First-principles data

## monoclinic Ac3 K2 Se6 Tl1 in No. 12
G0W0 with the Bethe-Salpeter equation (from r2SCAN) results
remark: estimated for the indirect exciton, with the direct one at 3.57 eV
computed G0W0+BSE optical gap: 3.27 eV